crystal & space group & system & theory & remark & result \\
\hline
gaseous Al(MeCp)Me & - & name: methyl(methylcyclopentadienyl)aluminium & B2GP-PLYP-D3(BJ)//ωB97X-D3(BJ) & not checked against measurements & vertical ionization energy 5.95 eV; adiabatic ionization energy 4.89 eV; vertical electron affinity 0.26 eV; adiabatic electron affinity (the anion is rearranged) 1.04 eV; anion vertical detachment energy (the anion is rearranged) 1.90 eV \\
HfO2 with the monoclinic P21/c structure, Ba acceptors on 3.12% of the cation sublattice, O-site vacancies (1.56%) providing charge compensation & - & epitaxially strained to the (001) plane of the polar phase at +3% biaxial strain, in its own lowest-energy orientation, single Hf31BaO63 SQS & PBEsol & not checked against measurements & calculated band gap (counting any defect levels) 3.96 eV \\
Ru & P63/mmc & free-standing 0.62 nm diameter [2-1-10] nanowire, 6 atoms per repeat & RPBE on rescaled r2SCAN geometries & functionals differ widely on its moments & largest atomic magnetic moment 0.34 μB; lowest atomic magnetic moment (negative if opposed to the largest) -0.08 μB; net sum of the atomic magnetic moments (per 6-atom cell) 1.39 μB \\
amorphous SiO2 surface carrying 4.1 × 10¹⁴ OH/cm² & - & band of the scissor of CH2 bonded to C and N (mixed with the antisymmetric deformation of CH3 bonded to N; the higher in wavenumber of 2 such; 2 modes per cell) at the reacting site after the step O-H* + Hf(NEtMe)4 → O-Hf(NEtMe)3* + HNEtMe, A_cell = 1.5 nm² & rev-vdW-DF2 & such values missed their lab check in r2SCAN+rVV10; one small patch, and a learned potential made the glass; the product may have lower forms & harmonic wavenumber (intensity-weighted mean) 1462 cm-1 \\